Calculated properties

1. Al2Ga2PAs3 (No. 38): PET-OMAD-S (machine-learned potential) energy of mixing from Ga4PAs3 and Al4PAs3 in the Amm2 structure 4.314 meV/atom